r2SCAN meta-GGA predicts that La₂Pd₃Si₂ [C2/m, no. 12] has an elastic constant (C46) of -3.5 GPa. r2SCAN+rVV10 gives CaInAs [P4/nmm, no. 129] an elastic constant (C11) of 76.2 GPa, an elastic constant (C12) of 44.5 GPa, an elastic constant (C13) of 15.4 GPa, an elastic constant (C33) of 79.9 GPa, an elastic constant (C44) of 19.7 GPa and an elastic constant (C66) of 41.4 GPa. r2SCAN meta-GGA gives Cu₇GaAl₄ [P1̄, no. 2] an elastic constant (C44) of 65.0 GPa, an elastic constant (C55) of 77.8 GPa, an elastic constant (C66) of 55.4 GPa, an elastic constant (C14) of -0.5 GPa, an elastic constant (C15) of -8.9 GPa and an elastic constant (C16) of 7.2 GPa. r2SCAN+U+rVV10 predicts that Mn₅SnO₁₂ [C2/m, no. 12] has an elastic constant (C46) of -6.0 GPa.